First-principles data

r2SCAN+rVV10 run on bare Mo(110), reaction Mo(CO)6 → Mo(CO)5* + CO* at a full inhibitor layer of CF3COOH (bound by CF3COOH → C2OF3* + O* + ½ H2; 3.9 per nm²), 1.54 nm² cell (remark: not checked against measurements; from a constrained structure, not a true saddle) finished: ETS relative to the separated reactants = 0.63 eV, transition-state energy relative to the adsorbed state = 1.28 eV, change in transition-state energy on inhibition, inhibited minus uninhibited, most favourable site on each surface = 5.94 eV